{"compound": "Ru₃CoNiAl₅ intermetallic", "space_group": "P4mm", "system": "neutral vacancy on the Ru sublattice (VRu) (next to 8 Al, 1 Co and 5 Ru), pure-element reservoirs, 40-atom supercell", "method": "vdW-DF-cx", "remark": "doubtful: it includes the strain energy of another functional's geometry", "E_form [eV]": 1.45}
{"compound": "Sr₄OCl₆", "space_group": "P6₃mc", "system": "neutral vacancy on the Cl sublattice (VCl) (4-fold site), pure-element reservoirs, 44-atom supercell", "method": "r2SCAN", "E_form [eV]": 4.91}
{"compound": "Rh₉Co₂Zn intermetallic", "space_group": "P4/mmm", "system": "neutral O interstitial (Oᵢ), pure-element reservoirs, 48-atom supercell", "method": "optPBE-vdW", "remark": "doubtful: it includes the strain energy of another functional's geometry", "E_form [eV]": 0.92}
{"compound": "V₆AlGe (vanadium aluminum germanide)", "space_group": "Pm-3", "system": "neutral Ge-on-Al antisite defect (Ge(Al)), pure-element reservoirs, 32-atom supercell", "method": "MACE-MPA-0 (machine-learned potential)", "E_form [eV]": -0.75}
{"compound": "Mg14CuAl", "space_group": "P-6m2", "system": "neutral Cu interstitial, 48-atom cell, from the pure elements", "method": "LDA", "remark": "doubtful: it includes the strain energy of another functional's geometry", "E_form [eV]": 0.00}
{"compound": "ordered KTa₀.₇₅Nb₀.₂₅O₃", "space_group": "Im-3m", "system": "neutral vacancy on the K sublattice (VK), pure-element reservoirs, 40-atom supercell", "method": "r2SCAN", "E_form [eV]": 4.90}
{"compound": "Sc₂GeSb₂Te₇", "space_group": "P-3m1", "system": "neutral O interstitial (Oᵢ), pure-element reservoirs, 36-atom supercell", "method": "rVV10", "E_form [eV]": -3.09}
{"compound": "Y2IrIn", "space_group": "P4/mmm", "system": "neutral Y-on-Ir antisite, 32-atom cell, from the pure elements", "method": "PET-OMAD-S (machine-learned potential)", "E_form [eV]": 2.31}
{"compound": "Ga5As3Sb2", "space_group": "I-4m2", "system": "neutral Sb vacancy, 30-atom cell, from the pure elements", "method": "TPSS", "remark": "doubtful: it includes the strain energy of another functional's geometry", "E_form [eV]": 2.35}
{"compound": "Zr5In3", "space_group": "P63/mcm", "system": "neutral In vacancy, 32-atom cell, In-rich", "method": "HSE06", "remark": "doubtful: it includes the strain energy of another functional's geometry", "E_form [eV]": 3.10}
{"compound": "ordered Sc₀.₆₂₅In₀.₂₅Al₀.₁₂₅N", "space_group": "P2/m", "system": "neutral H interstitial (Hᵢ), pure-element reservoirs, 32-atom supercell", "method": "BLYP", "remark": "doubtful: it includes the strain energy of another functional's geometry", "E_form [eV]": 1.78}
{"compound": "Ag5In3", "space_group": "P3m1", "system": "neutral Ag vacancy (site 4 of 5), 32-atom cell, Ag-rich", "method": "r2SCAN", "E_form [eV]": 0.54}
{"compound": "Ge6SiC", "space_group": "R3m", "system": "neutral Ge vacancy (site 1 of 6), 32-atom cell, from the pure elements", "method": "LAK", "remark": "doubtful: it includes the strain energy of another functional's geometry", "E_form [eV]": 2.15}
{"compound": "YCuSi (yttrium copper silicide)", "space_group": "P-6m2", "system": "neutral Cu-on-Y antisite defect (CuY), pure-element reservoirs, 36-atom supercell", "method": "vdW-DF-cx", "remark": "doubtful: it includes the strain energy of another functional's geometry", "E_form [eV]": 4.14}
{"compound": "Co₃Pt₅ intermetallic", "space_group": "Cmmm", "system": "neutral vacancy on the Pt sublattice (VPt) (site 3 of 3), 32-site supercell, μ_Co at the Co-rich limit", "method": "OFR2", "remark": "doubtful: it includes the strain energy of another functional's geometry", "E_form [eV]": 1.94}
{"compound": "Ti₂NbAl₃ intermetallic", "space_group": "Cmmm", "system": "neutral vacancy on the Ti sublattice (VTi), pure-element reservoirs, 36-atom supercell", "method": "r2SCAN", "E_form [eV]": 2.35}
{"compound": "ordered Ba₂AsCl₀.₅I₀.₅", "space_group": "P2/m", "system": "neutral vacancy on the Cl sublattice (VCl), pure-element reservoirs, 32-atom supercell", "method": "r²SCAN+rVV10", "E_form [eV]": 4.82}
{"compound": "Zr₄CuP (zirconium copper phosphide)", "space_group": "P4/mcc", "system": "neutral Zr-on-Cu antisite defect (ZrCu), pure-element reservoirs, 24-atom supercell", "method": "PBEsol", "E_form [eV]": 1.07}
{"compound": "Hf4CuZn", "space_group": "P4/mcc", "system": "neutral Cu vacancy, 24-atom cell, from the pure elements", "method": "r²SCAN+D3(BJ)", "E_form [eV]": 1.48}
{"compound": "LaZrNi8B2", "space_group": "P6/mmm", "system": "neutral La-on-Ni antisite (6-fold site), 36-atom cell, from the pure elements", "method": "vdW-DF", "remark": "doubtful: it includes the strain energy of another functional's geometry", "E_form [eV]": 3.12}
{"compound": "ZrTa2Pt2Se10", "space_group": "P3m1", "system": "neutral Pt vacancy (site 1 of 2), 45-atom cell, from the pure elements", "method": "r²SCAN+D3(BJ)", "E_form [eV]": 3.42}
{"compound": "Li4Ca3Si2N6", "space_group": "C2/m", "system": "neutral Li vacancy, 30-atom cell, from the pure elements", "method": "PBEsol", "E_form [eV]": 2.42}
{"compound": "KMnF₂Cl₂", "space_group": "C2/m", "system": "neutral vacancy on the K sublattice (VK), pure-element reservoirs, 24-atom supercell", "method": "r2SCAN", "remark": "not the ground state", "E_form [eV]": 5.31}
{"compound": "Zn₆SSe₂Te₃", "space_group": "Cm", "system": "neutral S-on-Te antisite defect (STe) (site 2 of 3), pure-element reservoirs, 24-atom supercell", "method": "LDA", "remark": "doubtful: it includes the strain energy of another functional's geometry", "E_form [eV]": -0.56}
{"compound": "ordered Ga₁.₅Al₀.₅NP", "space_group": "Amm2", "system": "neutral P-on-Al antisite defect (PAl), pure-element reservoirs, 32-atom supercell", "method": "r²SCAN+rVV10+SOC", "E_form [eV]": 2.81}
{"compound": "BeCdZn2S4", "space_group": "Cm", "system": "neutral S vacancy (site 6 of 8), 32-atom cell, from the pure elements", "method": "PBEsol", "E_form [eV]": 3.08}
{"compound": "Sc₄Ir₂PdZn intermetallic", "space_group": "R-3m", "system": "neutral vacancy on the Zn sublattice (VZn), pure-element reservoirs, 32-atom supercell", "method": "r2SCAN", "E_form [eV]": 0.52}
{"compound": "Ca3AuIn3Ge2", "space_group": "P31m", "system": "neutral Ge vacancy, 27-atom cell, from the pure elements", "method": "r2SCAN", "E_form [eV]": 1.29}
{"compound": "Zr₅Ru₆Al intermetallic", "space_group": "Immm", "system": "neutral Ru-on-Zr antisite defect (RuZr) (site 3 of 3), pure-element reservoirs, 24-atom supercell", "method": "PBEsol", "E_form [eV]": 2.81}
{"compound": "Ti₅Ru₆Zn intermetallic", "space_group": "Immm", "system": "neutral vacancy on the Ru sublattice (VRu) (next to 6 Ru, 6 Ti and 2 Zn), pure-element reservoirs, 24-atom supercell", "method": "PET-OMat-S (machine-learned potential)", "E_form [eV]": 2.12}
{"compound": "Nb₂Zn₃Ga intermetallic", "space_group": "R-3m", "system": "neutral vacancy on the Zn sublattice (VZn), pure-element reservoirs, 24-atom supercell", "method": "HSE06", "remark": "doubtful: it includes the strain energy of another functional's geometry", "E_form [eV]": 1.82}
{"compound": "ordered InTe₀.₄Se₀.₂S₀.₄", "space_group": "C2/m", "system": "neutral Se-on-Te antisite defect (SeTe), pure-element reservoirs, 30-atom supercell", "method": "r2SCAN", "E_form [eV]": -0.44}